DFT results

Within transition-state theory on r2SCAN+rVV10, the reaction Si-N + NH3 → Si-NH2 + H-N of one molecule with one Si-N bond in Si52N56H16 model of Si-rich a-SiN:H with 13% hydrogen content (at one 1.75 Å bond picked for a low transition state, with the attacked Si bonded to 3 N and 1 Si, and the leaving N to 1 H and 2 Si at angles of 109° and 123° to the bond) (remark: not checked against measurements; the glass is a bond-switching model; the attacked bond doesn't fully break; no tunnelling or back reaction) is found to have a pre-exponential factor including the ZPE term at 900 °C (log10 of the value in s⁻¹) of 13.6. The reaction Si-CH3 + H2O → Si-OH + CH4 of one molecule with one Si-CH3 bond in OSG (SiCOH) with one methyl group per three Si atoms (modeled as Si30C10O55H30) (for one representative 1.83 Å Si–C bond, attacked Si coordinated by 3 O and 1 C, leaving C by 3 H and 1 Si, at 110°, 111° and 111° to the breaking bond) was studied in transition-state theory on r2SCAN+rVV10 (remark: not checked against measurements; the glass is a bond-switching model; no tunnelling or back reaction), where its pre-exponential factor including the ZPE term at 900 °C (log10 of the value in s⁻¹) equals 11.4.